Calculated properties

Calculations on monoclinic PtHfS2Se2 [Pm] (-2% [010] uniaxial strain) with GW (G0W0@PBE) yield a calculated minimum direct band gap of 1.204 eV. With PBE, we obtain for monoclinic NbTaSe5 [Cm] (+1.5% [001] uniaxial strain) an energy difference ΔE with respect to the unstrained lattice of 0.053 meV/atom and a σ (uniaxial, tension positive) of 0.247 GPa. With r2SCAN, we obtain for GeNbCSn [Pmm2] a crystallographic density D_x of 6.251 g cm⁻³, an average nearest-neighbour interatomic distance of 2.254 Å, an a of 3.294 Å, a unit cell dimension b of 3.780 Å, a c of 6.320 Å and a mean Nb-site bond distance (CN = 2) of 2.083 Å. Calculations on cubic Sn3As4 [Fd-3m] with HSEsol yield a calculated electronic band gap of 0.00 eV. With PBEsol, we obtain for hexagonal Ga2Er [P6/mmm] (+1% biaxial strain parallel to (10-10), zero out-of-plane strain) a net magnetization of 0.83 μ_B/atom. With PBEsol, we obtain for cubic MoGe [P2_13] an E_f of -0.18 eV per atom. Calculations on tetragonal V2Ti2CN [I-4m2] with LDA yield a calculated electronic band gap of 0.00 eV. Calculations on orthorhombic Zr2SrBaO6 [Pmm2] with PBE yield an electron effective mass of 0.56 mₑ. With PBEsol, we obtain for monoclinic AlGa3As4 [Pm] an orientationally averaged effective hole mass (harmonic average) of 0.123 mₑ. With PBE, we obtain for orthorhombic CuMg2O3 [Immm] a density of states within about 0.2 eV of the Fermi energy of 0.490 states/eV per atom, a DOS spin polarization near E_F of -70.19 % and a maximum local spin moment of 0.577 Bohr magnetons. With SevenNet-0 (machine-learned potential), we obtain for Sr2RuNbO6 [P4/mmm] an atomic volume of 13.2 Å³ per atom. With revPBE, we obtain for AlRu [Pm-3m] (on the lattice of HfRu) a density of states within about 0.2 eV of the Fermi energy of 1.148 states/eV per atom, a ⟨v_F⟩ of 4.077 10⁵ m/s, a G_Hill of 47.13 GPa, a Hill-averaged Young's modulus of 111.0 GPa, a stiffness matrix element C11 of 112.8 GPa and a stiffness matrix element C12 of 29.79 GPa. In the lab, unstrained AlRu (B2, Pm-3m) shows a Young's modulus of 267 GPa.